r²SCAN predicts that tetragonal Hf5RhGa2 (space group I4/mcm) has a shear modulus G of 51 GPa and a Young's modulus of elasticity of 135 GPa.